First-principles data

| Compound | Symmetry | Case | Functional | Remark | Result |
|---|---|---|---|---|---|
| Nb11W | #71 | +1.5% [010] uniaxial strain, lateral dimensions fixed | DFT-r2SCAN | - | average nearest-neighbour interatomic distance 2.834 Å; shortest bond length from W to its first coordination sphere 2.826 Å; first-shell W bond distance (max.) 2.828 Å |
| Cs3RbBr4 | #229 | at the lattice parameters of Cs3RbCl4 | DFT-PBEsol | - | average nearest-neighbour interatomic distance 3.494 Å; mean distance between the bromine site and the 8 closest atoms 3.494 Å |
| TiMnCrO6 | #149 | - | DFT-r2SCAN | not the ground state; doubtful: the cell's symmetry or starting geometry may have kept it from a lower structure | average nearest-neighbour interatomic distance 1.899 Å; shortest bond length from Ti to its first coordination sphere 1.980 Å; first-shell Ti bond distance (max.) 1.980 Å |
| PdAg3Au3In5 | P3m1 | on the lattice of PdNi3Au3In5 | DFT-r2SCAN | - | average nearest-neighbour interatomic distance 2.725 Å; mean distance between the silver site and the 10 closest atoms 2.742 Å |